{"compound": "zinc blende ZnS", "space_group": "F4̄3m", "system": "+0.75% [111] uniaxial strain", "method": "PBE+D3", "strain energy [meV per atom]": 0.476, "uniaxial normal stress (compression negative) [GPa]": 1.011}
{"compound": "zinc blende indium monoarsenide", "space_group": "F4̄3m", "system": "pressurized to 4.5 GPa", "method": "DFT-PBE", "arithmetic mean of the Voigt and Reuss shear moduli [GPa]": 25.41, "isotropic Young's modulus in the Voigt–Reuss–Hill (VRH) scheme [GPa]": 67.91, "c11 [GPa]": 90.18, "c12 [GPa]": 58.49, "c44 [GPa]": 34.88, "isotropic Poisson ratio (VRH)": 0.336, "measured": "InAs (F-43m) at ambient pressure: shear modulus 28 GPa, Young's modulus 74 GPa, C11 86.77 GPa (single crystal, 300 K), C44 39.6 GPa (single crystal, 298 K, adiabatic), Poisson's ratio 0.28 (polycrystal); InAs (cubic, F-43m) at ambient pressure: C12 45.3 GPa (298 K)"}
{"compound": "cubic barium boride", "space_group": "Pm3̄m", "method": "DFT-PBEsol", "compression modulus [GPa]": 152}
{"compound": "L12 scandium trialuminide", "space_group": "Pm3̄m", "method": "PET-OMat-S (machine-learned potential)", "compression modulus [GPa]": 83, "measured": "bulk modulus 99 GPa (L1_2, 298 K)"}
{"compound": "cubic Ca₃GeP", "space_group": "Pm3̄m", "method": "DFT-r2SCAN", "compression modulus [GPa]": 38}
{"compound": "tetragonal InGa₃P₄", "space_group": "I4̄2m", "system": "fixed InGa₃As₄ cell", "method": "DFT-r2SCAN", "average electron effective mass [m_0]": 0.07}
{"compound": "rhombohedral ZrNbC", "space_group": "R3m", "method": "DFT-PBEsol", "lowest ω_opt(Γ) (< 0 if imaginary) [1/cm]": 179.8}
{"compound": "BaPb3Se4", "space_group": "Pm-3m", "method": "DFT-PBE", "remark": "doubtful", "average high-frequency dielectric constant": 14.53, "n∞ (orientational average)": 3.811}